Computed values

formula, space group, case, theory, result
Hf4TiMo, Amm2, -, DFT (PBEsol), volume 20 Å³/atom
TmMn2Sn2, I4/mmm, -, SCAN+rVV10, net moment 1.7 μB/atom
LiScPdGe, P-43m, -1% biaxial strain in the (111) plane, EV93, theoretical band gap 0.0 eV
Pt5Ni, P4/mmm, spins alternating (110) planes, hybrid DFT (HSE06), theoretical band gap 0.0 eV
Nb4TaC5, I4/m, -, BEEF-vdW, density of states within about 0.2 eV of the Fermi level 0.370 states/eV per atom
Na3Mn2BiO6, C2, -, hybrid DFT (HSE06), mean distance from the Bi site to its 6 nearest neighbours 2.346 Å
Nb9Ir, C2/m, -, DFT (PBEsol), density 10.04 g/cm³; mean distance to the nearest neighbour 2.774 Å; lattice constant a 13.74 Å; lattice constant b 4.573 Å; lattice constant c 5.628 Å; β of the conventional cell 105.9 °
Sr3Ag2Zn2As4, P-3m1, -, DFT (r2SCAN), density 5.700 g/cm³; mean distance to the nearest neighbour 2.739 Å; lattice constant a 4.426 Å; lattice constant c 15.61 Å; mean distance from the Ag site to its 3 nearest neighbours 2.556 Å